PET-OMat-S (machine-learned potential) run on MoAl3Cu2 (space group Imm2) finished: bulk modulus K = 132 GPa